At the r2SCAN level, polar o-phase ZrO2 with Ce replacing 12.5% of the cations plane by plane, in adjacent cation planes normal to its a axis (tetragonal-phase-mediated homogeneous ferroelectric switching, Zr28Ce4O64 supercell, zero external stress) (remark: not checked against measurements) shows a transition-state energy for polarization switching, relative to the initial polar state of 24.9 meV per formula unit, an energy of the polarization-reversed state with respect to the starting state, for a fixed dopant arrangement of -0.1 meV per formula unit and a switched charge density along c divided by two (Ps) of 47.6 μC/cm².
According to scalar-relativistic r2SCAN, an isolated neutral Be–Cs atom pair (putative electronic ground state) has an energy difference ΔE between the second-lowest and lowest electronic configurations found at a separation of 0.7 Å of 0.96 eV, an energy difference ΔE between the second-lowest and lowest electronic configurations found at a separation of 1.6 Å of 0.98 eV, an energy difference ΔE between the second-lowest and lowest electronic configurations found at a separation of 1.8 Å of 0.74 eV, an energy difference ΔE between the second-lowest and lowest electronic configurations found at a separation of 2 Å of 0.31 eV, an energy difference ΔE between the second-lowest and lowest electronic configurations found at a separation of 2.2 Å of 0.19 eV and an energy difference ΔE between the second-lowest and lowest electronic configurations found at a separation of 2.4 Å of 0.63 eV.
According to ωB97X-D3(BJ), gaseous Ir(acac)(C4H6)⁺ (doublet, cation of: (acetylacetonato)(butadiene)iridium) has an Ir(center)–O(ligand) distance of 2.001 Å, a center-to-ligand d_min(Ir–C) of 2.136 Å, a maximum centre-to-ligand Ir–C distance of 2.148 Å, a C4H6-Ir-O angle of 135 degrees and an oxygen–iridium–oxygen angle of 90 deg.
According to r2SCAN, the Σ33 (441)[1-10] symmetric tilt grain boundary in fcc Ag (remark: not checked against measurements; a lower structure may exist; may depend on the cell's size) has a separation work with plain, relaxed crystal surfaces as the final state of 1.63 J/m2.
According to r2SCAN, Al (Fm-3m) (under a constant hydrostatic pressure of 8 GPa, in tension along [111], other stresses relaxed, stress and strain counted from the hydrostatic state) (remark: past the first instability in r2SCAN) has a volumetric strain at a tensile strain of 20% of 12.8 %, a volumetric strain at a tensile strain of 22.5% of 14.6 %, a volumetric strain at a tensile strain of 25% of 16.5 %, a volumetric strain at a tensile strain of 27.5% of 18.4 %, a volumetric strain at a tensile strain of 30% of 20.4 % and a volumetric strain at a tensile strain of 32.5% of 22.3 %.
According to LAK on r2SCAN geometries, an O atom (neighbours Ga at 1.85 Å (which has 4 O), Ga at 1.86 Å (3 O), Zn at 1.98 Å (4 O); 2.42 Å from the defect) at an O vacancy (charge +1; the missing O was bonded to 2 Ga and 2 Zn; nearest metals Ga at 1.6 Å, Zn at 1.9 Å, Zn at 2.4 Å, Ga at 2.4 Å and Zn at 3.5 Å) in amorphous InGaZnO4 (remark: not checked against measurements; a learned potential made the glass; this form is never the stable one in HSE06) has an isotropic ¹⁷O hyperfine constant a_iso of -43.8 MHz, a ¹⁷O HFC tensor principal value of least magnitude of -33.2 MHz, a ¹⁷O hyperfine tensor eigenvalue of second-largest magnitude of -33.6 MHz and an oxygen-17 principal hyperfine parameter A of largest magnitude of -64.8 MHz.
According to PBEsol ΔSCF on HSE06 geometries, a Ga atom (bonded to 4 O at 1.83 to 1.90 Å; 2.4 Å from the defect's centre; 6.0 Å into the amorphous InGaZnO4 from the interface) at an O vacancy with added H (charge +3; 6.3 Å into the amorphous InGaZnO4 from the interface) in a stack of amorphous InGaZnO4 with an amorphous SiO2 overlayer (remark: atoms' shifts narrowly missed their lab check; one small model of the interface; includes a wider rearrangement of the stack; atoms move off their sites; the passivant doesn't stay bonded at the defect) has a Ga 2p BE shift vs. the same atom without the defect of 0.83 eV, a Ga 2p binding-energy shift excluding final-state screening, vs. the same atom with no defect of 0.80 eV and a Ga 2p chemical shift due to final-state effects, relative to the same atom in the defect-free system of 0.03 eV.
At the RPBE-D3//r2SCAN+rVV10 level, RuCp2 adsorbed on Si(100)-(2×1), with one F on each dimer atom (associative (non-dissociative) adsorption at 0.85 nm⁻²) (remark: not checked against measurements; the gap nearly closes, so it's sensitive to the cell and method) shows an electronic adsorption energy ΔE_ads, exothermic negative of -0.32 eV.
According to transition-state theory on rev-vdW-DF2//r2SCAN+rVV10, the reaction [C2H3O2]* + MoCp2H2 → H* + [C2H3O2]MoH(C5H5)2* (MoCp2H2 = bis(cyclopentadienyl)dihydridomolybdenum) at a full inhibitor layer of acetic acid (bound by AcOH → C2H3O2* + ½ H2; 7.4 per nm²), less one molecule per cell, on pristine W(110) (1.48 nm² surface unit cell, gas-phase pressure of 10 Pa) (remark: not checked against measurements; from a constrained structure, not a true saddle; the final products' energy is unknown; with estimated vibrations) has a log10(r_net / s⁻¹) per site at 150 °C, competing reactions neglected of -89.7, a log10(r_net / s⁻¹) per site at 250 °C, competing reactions neglected of -72.7 and a log10(r_net / s⁻¹) per site at 350 °C, competing reactions neglected of -61.2.
At the HSE06 on r2SCAN geometries level, an O atom (bonded to 2 In and 2 Ga; 3.56 Å from the defect) at an O vacancy holding one H (charge +1; as H on metal; the missing O was bonded to 2 In, 1 Ga and 1 Zn; nearest metals In at 2.1 Å, In at 2.2 Å, Ga at 2.2 Å, Zn at 2.6 Å and Zn at 3.6 Å) in amorphous 1:3:2 indium-gallium-zinc oxide (remark: such values missed their lab check; a learned potential made the glass) shows a ¹⁷O C_Q of 2.93 MHz.
At the HSE06-D3(BJ)//r2SCAN+rVV10 level, Mo(CO)6 adsorbed on a full inhibitor layer of benzotriazole (bound by benzotriazole + NH2* → C6H4N3* + NH3; 3.4 per nm²) on amorphous Si3N4 with 4.3 NH2 and 4.3 NH per nm² (1.16 nm² cell) (remark: not checked against measurements; one patch of a glass that a learned potential made; the slab has a lower form) shows an adsorption energy for molecular (undissociated) adsorption, negative if favourable of -0.70 eV.
According to rev-vdW-DF2 with HSE06 band edges, Si on N's site in Ta3N5 (Cmcm) (on the 8f site with 4 Ta neighbours at a mean 2.12 Å, with the pure elements as reservoirs) (remark: a lower state may be missing; an unsure finite-size correction; not checked against measurements) has a formation energy with the Fermi level at midgap of 0.01 eV and a q minimizing the formation energy E_f(q) at EF = Eg/2 above the VBM of 7 e.